Relaxed structures from a DFT study of interstitial Mg at the threading mixed (a+c) dislocation in AlN (P63mc)

They can include metastable forms and reference structures, such as a clean host or a free molecule. Learned potentials proposed many of the starting structures, and made any amorphous part.

The defect in the dipole's cell (Al336MgN336), relaxed in r2SCAN:
673
Lattice="18.421 -18.8895 1.8583 18.7425 18.8895 -2.6399 0 0 9.9566" pbc="T T T"
N 13.515 11.854 -1.676
N 21.322 8.985 -1.517
N 22.91 11.657 -1.531
Al 27.479 7.249 -1.41
N 19.852 11.697 -1.396
N 16.718 11.761 -1.416
Al 25.939 9.862 -1.266
N 21.603 14.376 -1.251
N 18.55 14.416 -1.193
N 15.42 14.56 -1.25
Al 26.062 4.577 -1.056
Al 24.434 7.211 -1.081
Al 13.488 9.982 -1.15
Al 15.108 7.222 -0.996
Al 22.882 9.874 -0.99
Al 24.474 12.526 -1.006
Al 23.029 4.525 -0.852
Al 18.259 7.221 -0.879
Al 21.368 7.205 -0.908
Al 16.657 9.932 -0.918
Al 19.796 9.896 -0.873
Al 15.151 12.708 -0.873
N 20.431 17.105 -0.934
N 17.367 17.172 -0.887
Al 27.913 2.003 -0.769
Al 16.829 4.526 -0.802
Al 19.952 4.524 -0.776
Al 21.427 12.572 -0.797
Al 24.829 1.862 -0.696
Al 18.327 12.603 -0.748
Al 34.492 0.972 -0.596
Al 31.374 1.188 -0.628
Al 18.668 1.828 -0.592
Al 21.752 1.826 -0.623
Al 26.578 -0.78 -0.463
Al 17.081 15.344 -0.521
Al 20.133 15.29 -0.532
N 31.931 4.73 -0.303
Al 18.957 18.019 -0.217
Al 9.447 0.463 -0.069
Al 33.421 3.688 -0.072
N 7.099 4.419 -0.011
Al 6.564 0.786 0.067
Al 3.51 0.873 0.086
Al 13.175 -3.676 0.231
N 28.956 4.705 0.305
N 8.835 7.103 0.297
Al 5.436 3.543 0.397
N 10.406 9.924 0.447
Al 30.261 -6.066 0.507
N 10.381 4.277 0.481
N 27.429 7.273 0.471
N 8.732 -4.663 0.64
Al 8.627 3.443 0.605
Al 30.557 4.03 0.639
N 25.898 9.891 0.619
Al 11.769 -6.369 0.709
Al 7.196 6.213 0.698
N 11.968 7.126 0.653
N 7.182 -7.272 0.798
N 26.049 4.569 0.826
N 24.413 7.216 0.806
N 13.543 9.937 0.769
Al 29.008 6.448 0.885
N 15.132 7.196 0.917
N 22.858 9.89 0.902
N 24.425 12.567 0.881
Al 10.257 -9.016 0.976
Al 10.283 -3.865 1.005
N 32.743 -1.517 1.044
N 13.677 4.421 0.962
N 23.04 4.515 1.041
Al 10.366 6.135 1.04
N 18.273 7.211 1.025
N 21.367 7.203 0.988
Al 27.47 9.025 1.044
N 16.678 9.925 0.99
N 19.792 9.904 1.026
Mg 30.105 -3.088 1.142
N 28.026 1.978 1.128
N 16.852 4.502 1.106
N 19.971 4.51 1.124
N 21.396 12.599 1.1
N 15.203 12.708 1.051
Al 8.752 -6.41 1.209
N 5.846 -4.574 1.182
N 29.685 -1.001 1.238
N 24.873 1.847 1.203
Al 11.941 8.985 1.191
N 18.323 12.623 1.157
N 34.532 1.06 1.306
N 31.41 1.337 1.28
N 12.5 1.622 1.325
N 15.6 1.772 1.306
N 18.692 1.808 1.31
N 21.781 1.81 1.277
Al 25.978 6.355 1.305
N 26.592 -0.757 1.428
Al 27.616 3.768 1.369
Al 13.557 6.268 1.419
Al 24.413 8.988 1.377
Al 13.564 11.747 1.38
N 20.105 15.332 1.366
N 17.098 15.378 1.386
N 7.809 -1.964 1.506
N 20.491 -0.899 1.504
N 23.556 -0.885 1.468
Al 12.157 3.451 1.537
Al 22.927 6.31 1.543
Al 15.088 9.019 1.476
N 28.165 -3.349 1.604
Al 32.617 -3.286 1.586
N 4.753 -1.831 1.626
N 11.318 -1.327 1.629
N 14.342 -0.987 1.628
N 17.418 -0.91 1.553
Al 24.606 3.644 1.629
Al 16.716 6.319 1.601
Al 19.84 6.314 1.636
Al 18.233 9.011 1.6
Al 21.341 8.989 1.566
Al 16.727 11.715 1.639
Al 22.929 11.652 1.559
N 22.324 -14.389 1.72
N 19.207 -14.343 1.743
Al 7.404 -3.745 1.74
N 19.204 -3.608 1.73
N 22.266 -3.611 1.691
N 25.317 -3.585 1.717
Al 34.348 -0.755 1.699
Al 15.317 3.592 1.713
Al 21.543 3.616 1.74
Al 19.857 11.68 1.683
N 18.921 18.066 1.68
N 20.913 -6.319 1.85
Al 31.308 -0.506 1.813
N 9.419 0.494 1.794
Al 26.495 1.043 1.848
Al 18.445 3.62 1.768
N 33.374 3.759 1.801
Al 21.603 14.355 1.837
N 16.153 -14.28 1.902
N 20.925 -11.692 1.871
N 24.074 -11.741 1.925
N 19.418 -8.997 1.948
N 22.533 -9.029 1.915
N 17.828 -6.306 1.946
N 24.028 -6.328 1.868
N 16.156 -3.628 1.851
Al 23.368 0.928 1.905
Al 15.573 14.439 1.935
Al 18.572 14.389 1.896
Al 18.852 -17.978 1.985
N 17.831 -11.65 1.975
N 25.681 -9.038 2.03
N 27.185 -6.267 2.025
Al 4.429 -3.64 2.004
N 6.573 0.825 1.956
Al 14.123 0.843 2.004
N 3.531 0.903 1.984
Al 17.188 0.906 1.979
Al 20.271 0.913 1.954
N 16.34 -8.976 2.124
N 13.148 -3.753 2.097
Al 22.063 -1.795 2.145
Al 25.142 -1.751 2.118
Al 28.142 -1.613 2.087
Al 29.746 1.869 2.071
Al 33.053 1.97 2.066
Al 20.419 17.079 2.147
Al 20.736 -15.296 2.231
N 14.781 -11.593 2.242
N 14.774 -6.338 2.177
Al 18.992 -1.797 2.187
Al 11.178 0.532 2.176
Al 17.367 17.134 2.193
Al 17.667 -15.263 2.317
Al 20.765 -4.509 2.348
Al 23.841 -4.505 2.347
Al 15.933 -1.818 2.272
Al 9.492 -1.473 2.337
Al 6.364 -1.01 2.293
N 5.458 3.578 2.304
Al 22.471 -12.618 2.426
N 13.27 -8.969 2.446
Al 17.716 -4.504 2.437
Al 26.976 -4.414 2.423
Al 12.895 -1.963 2.392
Al 3.277 -0.918 2.365
N 30.384 3.686 2.411
Al 19.371 -12.584 2.457
Al 20.973 -9.907 2.502
Al 24.094 -9.933 2.539
Al 19.388 -7.203 2.507
Al 22.482 -7.219 2.463
Al 25.624 -7.202 2.547
N 30.463 -6.149 2.498
N 8.642 3.448 2.496
Al 16.318 -12.542 2.645
Al 17.894 -9.882 2.614
N 11.719 -6.34 2.587
Al 14.711 -4.548 2.646
N 7.221 6.229 2.607
N 11.734 -11.586 2.667
Al 27.244 -9.938 2.734
Al 16.338 -7.201 2.684
Al 8.202 1.605 2.656
Al 5.126 1.75 2.671
Al 2.049 1.806 2.687
Al 28.816 -7.096 2.833
N 10.155 -3.656 2.775
Al 31.961 4.574 2.807
N 28.963 6.357 2.767
Al 14.845 -9.845 2.877
N 10.208 -8.99 2.858
N 27.43 8.982 2.926
Al 13.319 -12.443 3.041
Al 13.298 -7.204 3.008
N 10.42 6.133 2.962
N 8.697 -6.357 3.088
Al 11.709 -4.552 3.104
Al 7.103 4.383 3.051
N 11.981 8.968 3.109
Al 31.019 -4.396 3.234
N 27.536 3.664 3.248
N 25.935 6.309 3.192
Al 11.792 -9.841 3.264
N 13.587 6.251 3.33
N 24.381 8.967 3.265
N 13.594 11.774 3.295
N 32.634 -3.322 3.446
N 12.142 3.457 3.43
N 22.894 6.283 3.437
Al 8.805 7.093 3.356
N 15.109 9.018 3.388
N 22.913 11.656 3.448
Al 10.269 -7.243 3.453
N 24.555 3.596 3.521
Al 29.079 4.63 3.462
N 16.715 6.305 3.507
N 19.821 6.296 3.536
N 18.237 9.009 3.503
N 21.326 8.983 3.461
Al 10.375 9.91 3.502
N 16.747 11.73 3.548
N 7.304 -3.658 3.605
N 34.332 -0.709 3.589
N 15.298 3.569 3.62
N 21.502 3.584 3.639
Al 10.419 4.306 3.564
Al 27.485 7.239 3.57
N 19.859 11.695 3.582
N 31.35 -0.552 3.685
N 18.415 3.594 3.672
Al 11.949 7.136 3.713
Al 25.942 9.859 3.714
N 21.602 14.376 3.731
Al 8.854 -4.621 3.759
N 23.321 0.886 3.807
N 26.436 0.959 3.752
N 29.582 1.337 3.839
Al 13.511 9.938 3.847
N 18.546 14.416 3.799
N 15.467 14.453 3.811
N 18.877 -17.939 3.887
Al 7.23 -7.252 3.898
N 4.367 -3.591 3.895
N 14.098 0.806 3.899
N 17.154 0.871 3.878
N 20.23 0.879 3.854
Al 26.069 4.575 3.928
Al 24.437 7.209 3.898
N 22.039 -1.828 4.046
N 25.14 -1.793 4.022
N 28.252 -1.699 4
N 33.037 2.035 3.955
Al 13.653 4.463 4.024
Al 15.115 7.207 3.987
Al 22.884 9.873 3.989
Al 24.476 12.525 3.973
N 20.427 17.102 4.049
N 20.75 -15.266 4.133
N 18.956 -1.832 4.086
Al 32.769 -1.581 4.124
N 11.16 0.559 4.05
Al 23.034 4.521 4.127
Al 18.265 7.214 4.101
Al 21.371 7.203 4.071
Al 16.673 9.912 4.064
Al 19.8 9.893 4.107
Al 15.188 12.621 4.139
N 17.351 17.156 4.096
N 17.667 -15.221 4.213
N 20.749 -4.532 4.246
N 15.893 -1.86 4.168
N 9.437 -1.372 4.237
N 6.309 -0.954 4.195
Al 27.894 2.005 4.217
Al 16.833 4.521 4.178
Al 19.956 4.521 4.203
Al 18.332 12.597 4.233
Al 21.429 12.571 4.183
N 22.479 -12.595 4.327
Al 5.865 -4.595 4.282
N 17.676 -4.537 4.33
N 23.869 -4.527 4.251
N 12.877 -2.021 4.27
N 3.227 -0.868 4.264
Al 24.842 1.848 4.279
N 19.364 -12.563 4.353
N 20.963 -9.9 4.401
N 24.101 -9.929 4.445
N 19.36 -7.215 4.403
N 22.472 -7.226 4.367
N 27.086 -4.455 4.359
Al 29.599 -0.54 4.408
Al 34.535 1.005 4.401
Al 31.45 1.192 4.398
Al 12.503 1.689 4.396
Al 15.585 1.802 4.381
Al 18.673 1.825 4.386
Al 21.76 1.821 4.354
N 16.288 -12.524 4.533
N 17.865 -9.88 4.506
N 25.631 -7.216 4.46
N 14.647 -4.589 4.529
Al 23.565 -0.878 4.548
Al 26.643 -0.814 4.524
N 8.153 1.669 4.547
Al 17.048 15.331 4.495
Al 20.124 15.288 4.453
Al 17.397 -17.028 4.614
N 27.267 -9.956 4.649
N 16.289 -7.223 4.573
Al 7.758 -2.039 4.607
Al 17.408 -0.888 4.632
Al 20.483 -0.885 4.582
N 5.086 1.797 4.57
N 2.006 1.85 4.586
N 28.831 -7.146 4.744
Al 4.729 -1.862 4.706
Al 11.293 -1.205 4.726
Al 14.332 -0.945 4.705
N 31.833 4.637 4.669
Al 19.247 -14.37 4.826
Al 22.348 -14.414 4.795
N 14.791 -9.875 4.764
Al 19.206 -3.593 4.81
Al 22.287 -3.598 4.765
Al 25.413 -3.566 4.773
Al 18.941 18.013 4.761
N 13.237 -12.53 4.92
Al 20.941 -11.7 4.95
N 13.236 -7.24 4.891
Al 20.913 -6.307 4.927
Al 24.026 -6.311 4.942
Al 16.16 -3.604 4.938
Al 9.449 0.463 4.909
Al 33.404 3.694 4.908
Al 16.205 -14.32 4.994
Al 24.07 -11.747 4.993
Al 19.43 -8.993 5.029
Al 22.531 -9.02 4.99
Al 17.836 -6.297 5.031
N 11.622 -4.634 4.972
N 30.48 -4.315 5.015
Al 28.658 -3.51 4.965
Al 6.568 0.787 5.045
N 7.099 4.418 4.966
Al 17.862 -11.665 5.06
N 11.741 -9.883 5.145
Al 25.663 -9.03 5.096
Al 27.176 -6.268 5.084
Al 3.518 0.875 5.066
Al 16.362 -8.983 5.215
Al 13.177 -3.678 5.21
Al 14.817 -11.642 5.346
N 10.21 -7.281 5.332
Al 14.795 -6.32 5.273
N 28.986 4.624 5.321
N 8.832 7.096 5.272
Al 5.437 3.543 5.376
N 27.438 7.248 5.446
N 10.396 9.9 5.415
Al 13.31 -8.986 5.542
Al 30.377 -6.187 5.509
N 10.38 4.276 5.458
N 8.733 -4.665 5.619
Al 8.627 3.442 5.583
N 11.967 7.122 5.631
N 25.902 9.883 5.597
Al 11.77 -6.371 5.688
Al 7.193 6.21 5.675
Al 11.787 -11.624 5.769
N 7.184 -7.275 5.777
Al 30.542 3.831 5.76
N 26.057 4.553 5.809
N 24.418 7.21 5.785
N 13.525 9.947 5.763
N 13.677 4.421 5.941
Al 29.014 6.397 5.865
N 15.13 7.2 5.9
N 22.859 9.89 5.881
N 24.423 12.564 5.86
Al 10.259 -9.019 5.958
Al 10.284 -3.866 5.985
N 32.704 -1.569 6
N 23.041 4.511 6.019
Al 10.364 6.132 6.018
N 18.273 7.213 6.005
N 21.368 7.203 5.966
Al 27.474 9.007 6.02
N 16.676 9.927 5.971
N 19.789 9.906 6.005
N 15.168 12.653 6.039
Al 32.356 -3.421 6.136
N 27.94 1.932 6.093
N 16.852 4.503 6.086
N 19.971 4.51 6.103
N 18.303 12.621 6.135
N 21.389 12.6 6.079
Al 8.754 -6.411 6.188
N 5.846 -4.575 6.161
N 24.86 1.827 6.179
Al 11.932 8.98 6.175
N 29.573 -0.588 6.292
N 34.512 1.042 6.306
N 31.421 1.366 6.27
N 12.5 1.622 6.303
N 15.6 1.772 6.285
N 18.691 1.808 6.288
N 21.778 1.807 6.254
Al 25.983 6.342 6.285
N 20.054 15.327 6.349
N 23.569 -0.893 6.447
N 26.624 -0.829 6.408
Al 27.613 3.721 6.371
Al 13.556 6.269 6.398
Al 24.414 8.985 6.355
Al 13.503 11.794 6.367
N 16.953 15.363 6.38
N 17.358 -16.981 6.513
N 7.809 -1.965 6.485
N 17.421 -0.911 6.531
N 20.496 -0.9 6.481
Al 12.156 3.451 6.515
Al 22.928 6.307 6.521
Al 15.079 9.032 6.455
Al 21.34 8.99 6.544
Al 22.924 11.653 6.537
N 4.752 -1.832 6.606
N 11.318 -1.328 6.609
N 14.343 -0.988 6.606
Al 24.606 3.632 6.605
Al 16.714 6.322 6.58
Al 19.84 6.315 6.615
Al 18.229 9.015 6.58
Al 16.706 11.726 6.632
N 22.325 -14.388 6.698
N 19.207 -14.338 6.722
Al 7.404 -3.746 6.72
N 19.212 -3.609 6.707
N 22.291 -3.612 6.664
N 25.391 -3.588 6.666
Al 34.307 -0.796 6.683
Al 15.317 3.592 6.691
Al 18.445 3.62 6.746
Al 21.543 3.614 6.718
Al 19.845 11.686 6.662
N 18.884 18.055 6.656
N 20.924 -11.69 6.849
N 20.916 -6.319 6.827
N 24.036 -6.329 6.847
N 16.158 -3.629 6.829
Al 31.33 -0.568 6.789
N 9.419 0.493 6.771
Al 26.452 0.99 6.831
N 33.377 3.781 6.778
Al 21.574 14.358 6.813
Al 15.269 14.463 6.757
N 16.14 -14.279 6.882
N 24.072 -11.742 6.901
N 19.416 -8.997 6.926
N 22.533 -9.027 6.893
N 17.827 -6.309 6.924
N 28.563 -3.506 6.863
N 6.573 0.824 6.934
Al 20.268 0.912 6.931
Al 23.356 0.92 6.885
Al 29.553 1.281 6.881
Al 18.485 14.392 6.865
Al 18.87 -17.97 6.967
N 17.824 -11.651 6.952
N 25.677 -9.044 7.005
N 27.185 -6.306 6.985
Al 4.426 -3.64 6.985
Al 14.123 0.843 6.982
N 3.529 0.901 6.963
Al 17.187 0.905 6.957
N 16.332 -8.986 7.103
N 13.148 -3.755 7.075
Al 22.067 -1.797 7.12
Al 25.15 -1.768 7.1
Al 28.229 -1.654 7.058
Al 33.036 1.995 7.066
Al 20.393 17.078 7.122
Al 20.737 -15.293 7.21
N 14.755 -11.623 7.227
N 14.771 -6.342 7.156
Al 15.934 -1.819 7.25
Al 18.994 -1.798 7.164
Al 11.178 0.531 7.155
Al 17.315 17.122 7.165
Al 17.667 -15.252 7.299
Al 20.776 -4.508 7.323
Al 23.868 -4.503 7.313
Al 9.491 -1.472 7.314
Al 6.362 -1.011 7.272
Al 3.272 -0.92 7.345
N 5.457 3.576 7.283
Al 19.369 -12.581 7.435
Al 22.469 -12.617 7.403
N 13.263 -8.978 7.424
Al 22.483 -7.217 7.443
N 30.394 -6.203 7.394
Al 17.72 -4.506 7.414
Al 26.978 -4.461 7.355
Al 12.896 -1.965 7.371
Al 20.972 -9.906 7.48
Al 24.091 -9.936 7.517
Al 19.389 -7.203 7.486
Al 25.618 -7.212 7.534
N 8.642 3.446 7.474
N 30.424 3.748 7.535
Al 16.312 -12.542 7.627
N 11.721 -11.605 7.644
Al 17.892 -9.883 7.592
N 11.717 -6.343 7.566
Al 14.711 -4.551 7.624
Al 8.202 1.604 7.635
Al 5.124 1.748 7.65
N 7.218 6.224 7.585
Al 27.236 -9.951 7.711
Al 16.336 -7.206 7.662
Al 2.044 1.803 7.666
N 28.952 6.386 7.739
N 10.208 -8.998 7.837
Al 28.778 -7.137 7.809
N 10.153 -3.658 7.755
Al 31.975 4.635 7.796
Al 14.834 -9.862 7.855
Al 30.278 -4.342 7.889
N 10.419 6.132 7.941
N 27.425 8.989 7.902
Al 13.283 -12.503 8.012
Al 13.295 -7.211 7.986
N 32.144 -3.487 8.024
Al 7.102 4.38 8.03
N 8.696 -6.36 8.066
Al 11.708 -4.555 8.083
N 11.969 8.973 8.091
Al 11.789 -9.858 8.245
N 27.524 3.66 8.235
N 25.932 6.313 8.171
N 24.378 8.968 8.243
N 13.585 6.255 8.308
Al 8.802 7.089 8.335
Al 10.268 -7.248 8.432
N 12.142 3.458 8.408
Al 29.06 4.648 8.402
N 22.89 6.285 8.415
N 15.093 9.043 8.363
N 24.545 3.6 8.496
Al 10.42 4.307 8.543
N 16.709 6.313 8.485
N 19.816 6.301 8.515
N 18.226 9.021 8.483
Al 10.358 9.908 8.486
N 7.298 -3.66 8.584
N 34.242 -0.78 8.567
N 15.296 3.571 8.598
N 18.411 3.597 8.65
N 21.496 3.587 8.617
Al 8.85 -4.623 8.738
N 31.31 -0.592 8.651
N 26.412 0.977 8.734
Al 11.948 7.141 8.691
N 20.223 0.882 8.832
N 23.309 0.892 8.787
N 29.523 1.242 8.766
N 18.872 -17.944 8.867
Al 7.229 -7.257 8.875
N 4.35 -3.593 8.875
N 28.125 -1.665 8.922
N 14.096 0.807 8.877
N 17.151 0.872 8.856
N 33.004 2.029 8.946
N 22.013 -1.827 9.021
N 25.088 -1.795 9.005
N 11.158 0.56 9.029
Al 13.653 4.466 9.001
N 20.749 -15.269 9.112
N 15.889 -1.859 9.145
N 18.946 -1.831 9.063
Al 32.647 -1.713 9.071
N 17.667 -15.226 9.193
N 20.719 -4.536 9.22
N 23.779 -4.536 9.213
N 26.772 -4.54 9.225
N 12.875 -2.02 9.248
N 9.434 -1.372 9.215
N 6.302 -0.956 9.173
N 3.211 -0.872 9.243
N 19.365 -12.565 9.331
N 22.477 -12.599 9.305
N 22.457 -7.235 9.345
Al 5.855 -4.595 9.26
N 17.666 -4.536 9.306
N 20.96 -9.903 9.379
N 24.093 -9.939 9.423
N 19.355 -7.216 9.381
N 25.599 -7.244 9.444
Al 29.55 -0.601 9.397
Al 12.502 1.69 9.374
Al 15.583 1.804 9.359
N 16.296 -12.518 9.513
N 17.867 -9.878 9.484
N 16.289 -7.218 9.549
N 14.644 -4.587 9.507
Al 23.532 -0.871 9.529
N 8.15 1.668 9.525
N 5.081 1.795 9.548
Al 17.386 -17.036 9.595
N 27.257 -9.969 9.628
N 29.786 -4.421 9.62
Al 7.754 -2.039 9.585
Al 17.402 -0.886 9.61
Al 20.469 -0.882 9.561
N 1.995 1.845 9.564
N 14.798 -9.859 9.738
N 28.772 -7.18 9.726
Al 22.24 -3.597 9.746
Al 28.171 -3.482 9.702
Al 4.718 -1.862 9.683
Al 11.291 -1.204 9.704
Al 14.329 -0.943 9.683
Al 19.247 -14.373 9.804
Al 22.347 -14.417 9.773
Al 19.19 -3.592 9.789
Al 25.273 -3.575 9.772
N 13.252 -12.487 9.886
Al 20.941 -11.703 9.928
N 13.236 -7.236 9.869
Al 20.905 -6.307 9.904
Al 24.004 -6.315 9.916
Al 16.155 -3.602 9.916
Al 16.212 -14.313 9.973
Al 24.067 -11.753 9.972
Al 17.867 -11.662 10.04
Al 19.43 -8.993 10.008
Al 22.527 -9.025 9.968
Al 17.834 -6.294 10.008
N 11.621 -4.633 9.95
N 11.742 -9.873 10.125
Al 25.654 -9.043 10.076
Al 27.126 -6.266 10.063
Al 16.366 -8.976 10.191
Al 14.826 -11.622 10.314
N 10.209 -7.277 10.31
Al 14.795 -6.318 10.25
Al 13.312 -8.981 10.518
Al 11.787 -11.617 10.74
N 17.333 -16.999 11.488
